According to r²SCAN+rVV10, the ligand transfer O* + NbF5 → O-NbF4* + F*, which hands F to a top Ti atom (originally bonded to 5 O) on pristine anatase TiO2(101) (A = 1.55 nm² per surface cell) has a F-Ti separation at the saddle point (bond formed in the reaction) of 1.89 Å, a Nb-O separation at the saddle point (bond formed in the reaction) of 1.84 Å, a Nb-F separation at the saddle point (bond broken in the reaction) of 2.47 Å and a lower limit of the imaginary vibrational frequency at the transition state of 79 cm⁻¹.